First-principles data

V2AlC (0001)/TiO2 (101) (I41/amd) by r2SCAN+rVV10 -> minimum interfacial distance 1.84 angstrom, interface dipole Δ -0.209 eV
Cu3Sn (001)/TiN (100) by r2SCAN+rVV10 -> work of interfacial separation 1.17 J/m^2, minimum interfacial distance 2.09 angstrom, contact potential difference Φ(film) − Φ(substrate) 1.74 eV